Simulation summary

r²SCAN+rVV10 gives the band of the O-Si stretch of SiH3 bonded to O (mixed with the antisymmetric deformation of SiH3 bonded to O; skeletal bend at Al bonded to six O; one mode per cell) at the reacting site after the step O-H* + SiH3(NSi2H6) → O-SiH3* + disilazane on hydroxylated alpha-Al2O3 (0001) carrying 15.3 × 10¹⁴ bridging OH/cm² (lateral cell size 1.4 nm²) (remark: the product may have lower forms) a share of the named motion in the band of 58 %.
r²SCAN + T-matrix predicts that the Al(C) defect in 4H-SiC (4H phase, h site of the C sublattice, +1 charge state, spin moment 2 μ_B) (remark: not checked against measurements; the defect's scattering is probably a little low; a charged defect's resonance can depend on the cell's size; leaves out scattering by the defect's spin or reorientation) has a lowest resonant phonon-scattering frequency (sharp or broad, from the scattering phase shifts) of 4.9 THz.